First-principles data

ZrNbCu (#129); r2SCAN meta-GGA; net moment: 0.00 μB per atom
Sr2AuSb (#225); strained cells' levels (r2SCAN, without spin-orbit coupling); holes' deformation potential: 0.3 eV
Fe9Al7O24 (#1); r2SCAN+U (remark: the magnetic order is undecided); largest atomic moment: 3.91 μB; magnetisation: 0.44 T; lead of parallel spins over the best other order: -145 meV per magnetic atom
AuGaSn (#129); r2SCAN meta-GGA; calculated band gap: 0.00 eV
Cu2GaBSe4 (I-4); r2SCAN meta-GGA; net moment: 0.00 μB per atom
Y4N3 (#166); r2SCAN, for the best-conducting or the mean polarisation (remark: above a zero of ε1 at 1.98 eV that is too damped to count); energy of the lowest plasmon for the best-conducting or the mean polarisation: 12.70 eV
CdGaAsS (R3m), (11-20) surface; r2SCAN meta-GGA; ionization potential: 5.59 eV
Pb3(BO3)2 (#2); HSE06 hybrid DFT; energy of formation: -1.73 eV per atom
Cu2InAlSe2S2 (C2), (001) surface; r2SCAN meta-GGA; surface energy: 0.50 J/m²
Sc3GeN2 (#164); r2SCAN, harmonic; lowest optical phonon at Γ (negative if imaginary) by r2SCAN: 123 cm⁻¹; highest phonon at Γ without the LO shift by r2SCAN: 557 cm⁻¹; lowest phonon among the waves that double the cell (negative if imaginary) by r2SCAN: 32 cm⁻¹; most imaginary phonon (negative, or 0 if there is none) by r2SCAN: 0 cm⁻¹; top of the phonon spectrum by r2SCAN: 570 cm⁻¹; mean phonon frequency by r2SCAN: 314 cm⁻¹
Bi4MgO9 (#13); G0W0 from r2SCAN; electrons' onset of fast impact ionisation by G0W0: 6.01 eV; calculated band gap by G0W0, as the ionisation rates use it: 2.58 eV; holes' onset of fast impact ionisation by G0W0: 3.9 eV; lifetime of electrons 15 eV above the conduction bottom by G0W0: 1.30 fs
Pd6Te(01-12) (#166); r2SCAN meta-GGA; work function: 4.65 eV